## Hf6SnSiO16 (C2/m, No. 12)
TPSS results
remark: doubtful: it includes the strain energy of another functional's geometry
energy of mixing from Hf3SiO8 and Hf3SnO8 in the C2/m structure: 21.29 meV/atom